Calculated properties

Compound, Case, Method, Remark, Core-level Ga 2p binding-energy shift (relative to its element's mean in the defect-free film) [eV]
am-Ga₂O₃, "Ga atom (neighbours O at 1.84, 1.86 and 1.87 Å; H at 1.52 Å; nearest metal Ga at 3.18 Å; 1.52 Å from the defect) at an O vacancy holding two H (charge 0; as two H on metals; the missing O was bonded to 3 Ga; nearest metals Ga at 1.9 Å, Ga at 2.2 Å, Ga at 2.6 Å, Ga at 2.7 Å and Ga at 2.9 Å)", LAK ΔSCF on r2SCAN geometries, not checked against measurements; a learned potential made the glass, -0.64